Calculated properties

compound & system & theory & remark & ΔE$_{TS}$ relative to the clean surface (gas-phase reference for both) [eV] \\
\hline
reaction Ru(cymene)(tmm)* → Ru(CH2C(CH)CH2)(cymene)* + H* on Ru(0001) precovered with 7.5 NH per nm² & 1.59 nm² cell, cymene: p-cymene, tmm: trimethylenemethane & optB88-vdW//rev-vdW-DF2 & the same calculation in rev-vdW-DF2 missed its lab check on clean surfaces' barriers; the layer has a lower arrangement that the search missed; the clean surface's value is doubtful; it binds differently on the clean surface & 0.99 \\
reaction Ir(MeCp)(chd)* → Ir(cyclo[CH2CHCHCHCHCH])(MeCp)* + H* on Ir(211) precovered with 7.7 CO per nm² & 1.82 nm² cell, chd: 1,3-cyclohexadiene & r2SCAN+rVV10//rev-vdW-DF2 & the same calculation in rev-vdW-DF2 missed its lab check on clean surfaces' barriers; the clean surface's value is doubtful; it binds differently on the clean surface; the top lies below the separated reactants or products & 2.05 \\
reaction Rh(C2H4)2(acac)* → Rh(C2H4)(acac)* + C2H4* on Rh(111) precovered with 11.4 Al per nm² & 1.57 nm² cell, acac: acetylacetonate & optB88-vdW//rev-vdW-DF2 & the same calculation in rev-vdW-DF2 missed its lab check on clean surfaces' barriers; the layer has a lower arrangement that the search missed; the barrier may be far too high, as the path may not begin at the reactant's lowest pose; the surface itself rearranges; the search may have missed a lower arrangement of the layer; the clean surface's value is doubtful; it binds differently on the clean surface & -1.61 \\